Computed values

With r²SCAN, we obtain for an O atom (bonded to 1 In and 2 Ga; to 1 In, 1 Ga and 1 Zn without the defect; 3.33 Å from the defect) at an O vacancy (charge +2; the missing O was bonded to 1 In, 2 Ga and 1 Zn; nearest metals In at 2.0 Å, Ga at 2.3 Å, Zn at 2.4 Å, Ga at 2.4 Å and In at 2.7 Å) in amorphous In-Ga-Zn oxide (In:Ga:Zn = 1:3:2) (remark: such values missed their lab check; a learned potential made the glass; includes a lasting rearrangement of the glass) a NQCC C_Q for ¹⁷O of 4.07 MHz and a η_Q of 0.06.

Calculations on a shorted capacitor of polar (Pca21) HfO2 (001) between Ru(0001) electrodes (8 cation planes thick, hcp Ru strained to fit the film, abrupt single-domain model, polarization counted from cubic fluorite) with PBEsol on r2SCAN+rVV10 geometries (remark: not checked against measurements; the electrode is strained by up to 6.4%) yield an out-of-plane E-field in the film (negative if depolarizing) of 2.7 MV/cm.

With r2SCAN on r2SCAN+rVV10 geometries, we obtain for a Cl atom (bonded to 2 Ga of the surface) of reacted BCl3 (split into BCl2 (on Ga and O) and Cl (on Ga)) on clean (010) surface of β-Ga₂O₃ (0.73 nm⁻² coverage) (remark: the surface is metastable, as it has a lower form; other products may be lower) a ground-state QTAIM charge of Cl of -0.54 e, a Bader charge of Cl with the core hole (hole charge included) of 0.10 e and a Bader electron gain ΔN of the adsorbate in response to core ionization (overestimates the transferred charge) of 0.34.

With r2SCAN ΔSCF on r2SCAN+rVV10 geometries, we obtain for an O atom (in C12H10Co2O6; bonded to C; one of 3 alike) of reacted dicobalt hexacarbonyl tert-butylacetylene (rearranged) on bare, unpassivated (1̄11) surface of the monoclinic polymorph of HfO₂ (0.76 nm⁻² coverage) (remark: not checked against measurements; other products may be lower) an initial-state part of the O 1s shift (relative to O bonded to C in gaseous CCTBA) of 0.89 eV.

Calculations on an N atom (bonded to O and Si of the surface) of adsorbed atomic N on amorphous SiO₂ surface with Si-CH₃ species at an areal density of 4.1 nm⁻² (0.69 nm⁻² coverage) with r2SCAN ΔSCF on r2SCAN+rVV10 geometries (remark: its lab check passed, but had no case like this; one small patch, and a learned potential made the glass; at best metastable, as a reacted form is lower; a bond of the surface opens; less sure, as electrons probably drifted into a level that the hole pulls down; about the mean of a spin-split line) yield a N 1s binding energy (referenced to the vacuum level of the adsorbate-free surface, calibrated to one measured line) of 404.56 eV.

Calculations on zinc blende GaN co-doped with 16.7% Be and 16.7% Hf on the cation sites (zero stress, one Ga₃₂Be₈Hf₈N₄₈ special quasirandom structure (SQS)) with LDA (remark: not checked against measurements) yield an a-axis lattice constant of 4.447 Å.

With RPBE//r2SCAN+rVV10, we obtain for the etch step (*Si)2SiCl2 + Cl(g) → (*Si)SiCl3 + *Si• (Cl• breaking the Si-Si back bond; once the site has reacted with 1 Cl2) on Si₀.₅Ge₀.₅(100) 2×1 with a single Cl bonded to each dimer atom (initial Si coordination: Cl at 2.04, Cl at 2.06, Si at 2.33, Si at 2.34 Å, lateral cell area 1.22 nm²) (remark: not checked against measurements; includes the strain of a crowded layer; its electronic state is in doubt; one random arrangement of the alloy; without the halogen atom's spin-orbit coupling) an energy of reaction at the most stable site found, referenced to the separated reactants of -1.69 eV.

With rev-vdW-DF2, we obtain for the step Al(CH₃)₂Cl* + ZrF₄* → Al(CH₃)₂ClF* + ZrF₃* on ZrAl₃(110) (D0_23 structure, Al-terminated) (remark: this method puts whole depositions too far uphill) a Δ_rE for separately adsorbed species of 0.63 eV.

Calculations on the reaction N(g) → N(surface) on N/Mo(211) with 8.3 N atoms nm⁻² adsorbed on the originally clean surface (A = 0.97 nm² per surface cell) with RPBE//r2SCAN+rVV10 (remark: r2SCAN+rVV10 missed its lab check; a rebuilt layer, which a real surface needn't reach; r2SCAN+rVV10's magnetism here may be an artefact) yield an average reaction energy from zero to this coverage of -6.21 eV.

Calculations on Li on Ga's site next to Zn on Ga's site in wurtzite GaN (P63mc) (net spin 2 μB at charge -1 and 1 μB at charge -2) with HSE06 + one-dimensional multiphonon theory (remark: the pair isn't bound at some charges; from an extrapolated curve; near or past the s-wave limit, so it only shows fast capture; such values missed their lab check badly, and real capture can be far faster) yield a direct multiphonon hole capture cross-section at 300 K, charge state -2 of 1.3e-13 cm², a direct multiphonon hole capture cross-section at 150 K, charge state -2 of 1.8e-13 cm², a direct multiphonon hole capture cross-section at 450 K, charge state -2 of 1.3e-13 cm², a direct multiphonon hole capture coefficient at 300 K for the defect in charge state -2 of 1.3e-06 cm³/s and an E_a(σ_p) near 300 K, q = -2 before capture of 0.00 eV.

Calculations on the reaction SiH3CH3* → SiH2CH3* + H* on Si-terminated Mo3Si(110) precovered with 8.9 Si per nm² (1.35 nm² cell) with harmonic transition-state theory on rev-vdW-DF2 (remark: this method missed its lab check on clean surfaces' barriers; the barrier may be too low, as DFT didn't follow the whole path) yield a log10 of the forward rate constant in s⁻¹ at 200 °C of 8.9, a log10 of the forward rate constant in s⁻¹ at 300 °C of 9.4, a log10 of the forward rate constant in s⁻¹ at 400 °C of 9.8, a lg(k_rev/s⁻¹) at 300 °C, site-normalised, unit coverages of 2.9 and a log10 of the fraction of gas-phase collisions with the surface that lead to reaction at 300 °C of -2.1.

Calculations on Hᵢ–Ca_{Al} in wurtzite aluminum nitride (charge 0, atom: Ca with 5 N at 2.19 to 2.94 Å, part of the defect) with r²SCAN yield a Ca Bader charge q (ground state) of 1.42 e.

Calculations on Fe_{Cd} in ordered Mg₀.₇₅Cd₀.₂₅Te (P4̄3m) (atomically ordered alloy) with r2SCAN+rVV10 with HSE06 band edges (remark: this method missed its lab check on levels) yield a ZPL energy for electron capture by the +1 charge state of 1.98 eV, a Franck–Condon shift for electron capture at charge +1 of 0.24 eV, a mean phonon energy ħω for electron capture at q = +1 of 27 meV, a lower bound on the electron–phonon coupling strength (Huang–Rhys S) for electron capture at defect charge +1 of 8.8, a classical barrier for nonradiative electron capture in the +1 charge state of 3.17 eV and an emission FWHM at 300 K for electron capture in charge state +1 of 0.27 eV.

With binary-encounter-Bethe (BEB) theory on G0W0 levels//ωB97X-D3(BJ), we obtain for gaseous Mo(C6H6) (name: (benzene)molybdenum) (remark: not checked against measurements) a total electron impact ionisation cross-section at 8 eV of 1.78 Å², a total electron impact ionisation cross-section at 10 eV of 3.63 Å², a total electron impact ionisation cross-section at 12 eV of 5.66 Å², a total electron impact ionisation cross-section at 15 eV of 8.92 Å², a total electron impact ionisation cross-section at 20 eV of 13.8 Å² and a total electron impact ionisation cross-section at 30 eV of 20.1 Å².

With PBE0-D3(BJ) on r2SCAN+rVV10 geometries, we obtain for the reaction Zn-O + H2O → Zn-OH + H-O of one molecule with one Zn-O bond in a-ZnSnO₃ (for a single typical 1.99 Å bond, target Zn 4-fold coordinated by O, leaving O 4-fold by Zn at 90°, 109° and 113° to the bond) (remark: barely checked against measurements; a learned potential made the glass; other bonds change too; probably about 0.2 eV too low, to judge by coupled cluster on molecules; the search is unsure in glasses with a metal; includes the molecule's move from another atom, where it may react more easily) an activation energy relative to the molecule's lowest-energy state next to the bond of 1.98 eV.

With r²SCAN, we obtain for a Ga atom (bonded to 4 O; 3.32 Å from the defect) at interstitial H (charge -1; as H on metal; nearest metals Zn at 1.7 Å, In at 1.9 Å, In at 2.7 Å, In at 3.3 Å and Ga at 3.3 Å) in amorphous multicomponent oxide with In, Ga and Zn cations in a mole ratio of 5:1:3 (remark: such values missed their lab check; a learned potential made the glass; usually not the lowest form at this charge) a ⁷¹Ga QCC (C_Q) of -13.7 MHz and a η_Q of 0.73.

With HSE06, we obtain for S_{O}–S_{O} in wurtzite zinc oxide (lowest formation energy configuration for each q) (remark: the pair may not be bound; not checked against measurements) a defect relaxation volume for q = 0 of 24.6 Å3, a slope of the defect formation energy versus biaxial strain in the (001) plane (tensile positive) for charge state 0 of -221 meV/% and a slope of defect formation energy vs. axial tensile strain, uniaxial stress in the [100] direction, q = 0 of -62 meV/%.

With HSE06 on r2SCAN geometries, we obtain for an O atom (bonded to 1 In, 2 Ga and 1 Zn at 1.87 to 2.18 Å) in amorphous multicomponent oxide with In, Ga and Zn cations in a mole ratio of 1:4:1 (sample 7, generated by quenching, no defect introduced) (remark: such values missed their lab check; a learned potential made the glass) a NQCC C_Q for ¹⁷O of -2.14 MHz.

With r2SCAN on r2SCAN+rVV10 geometries, we obtain for a Hf atom (bonded to 4 I, and to 2 O of the surface) of intact adsorbed HfI4 on clean anatase TiO₂(101) (0.86 nm⁻² coverage) a ground-state QTAIM charge of Hf of 2.28 e, a Bader charge of Hf with the core hole (hole charge included) of 2.12 e and a Bader electron gain ΔN of the adsorbate in response to core ionization (overestimates the transferred charge) of 0.40.

With r²SCAN, we obtain for Cu substituting for Si at the coincidence interface of Si-terminated NiSi2(111) with Ti-terminated TiN(111) (most stable site, one solute atom per 0.88 nm², matched at 7:12 surface cells, rotated by 10.9°, TiN strained by -2.8% and -2.8%) (remark: an idealized interface, with no sites tried inside the TiN) a solute-to-nearest-Ni distance for the Cu solute of 2.47 Å, a solute-to-nearest-Si distance for the Cu solute of 2.53 Å, a Bader charge of the copper solute of 0.05 e and a Voronoi polyhedral volume of the Cu solute atom of 13.6 Å3.

Calculations on the recoil ejection of CuO from the surface of surface obtained by adding 9.1 O atoms per nm² to bare Cu(111) (outward-normal kick to the whole CuO group incl. shared ligands, 6 Cu-Cu, 1 Cu-O and 2 O-Cu bonds to the surface, Cu 0.75 Å below the highest atom, 0.66 nm² cell, 0 K, single trajectory at 11.09 eV recoil) with r2SCAN molecular dynamics (remark: may be off, as the trajectory didn't conserve energy well) yield a max. CuO restoring force of 3.83 eV/Å, an outward z-displacement of CuO at the point of maximum force of 0.770 Å, a CuO exit angle relative to the normal as it clears the surface of 19 degrees, a lateral center-of-mass kinetic energy of CuO upon detachment from the surface of 0.19 eV, a rovibrational kinetic energy of CuO as it clears the surface of 0.29 eV and a slab kinetic energy as CuO clears the surface of 1.20 eV.

With transition-state theory with Eckart tunneling on CCSD(T)//ωB97X-D3(BJ), we obtain for WH(O)F₃ + BH₃ → WH₂(O)F₂ + BH₂F (gas-phase ligand exchange) (remark: not checked against measurements; in ωB97M-V at 300 °C it's limited by collisions, so only an upper bound; overstated, as the saddle lies below the reactants; its basis overbinds saddles with such heavy atoms, so the barrier is probably too low) a log10 of the high-pressure-limit rate constant (cm³ molecule⁻¹ s⁻¹) at 100 °C of -9.2, a log10 of the high-pressure-limit rate constant (cm³ molecule⁻¹ s⁻¹) at 200 °C of -9.2, a log10 of the high-pressure-limit rate constant (cm³ molecule⁻¹ s⁻¹) at 300 °C of -9.2 and a log10 of the high-pressure-limit rate constant (cm³ molecule⁻¹ s⁻¹) at 400 °C of -9.2.

Calculations on O_i point defect near the SiO₂-on-Si₃N₄ interface (0.5 Å into the amorphous SiO2 from interface 2, bonded to 2 Si at charge +2, bonded to 2 Si at charge -2, Fermi level at the VBM of amorphous Si3N4, against O2 molecules) with HSE06 (remark: one site in one model; includes a wider rearrangement of the stack; the defect moves or rebonds away from this site; not converged with the cell's size; not checked against measurements) yield a formation energy, charge state +2 of -1.06 eV.

With r²SCAN, we obtain for Nᵢ in ZB gallium arsenide (lowest formation energy configuration for each q) (remark: the spin is unsure) a lowest eigenvalue of the elastic dipole tensor in charge state +1, with the Fermi level at the VBM (positive for lattice expansion) of -4.1 eV, a P_2 (principal elastic dipole components ordered P_1 ≤ P_2 ≤ P_3, positive = expansive), q = +1, E_F = E_VBM of 7.7 eV and a largest principal value of the elastic dipole tensor in charge state +1 with the Fermi level at the VBM (positive for lattice expansion) of 13.6 eV.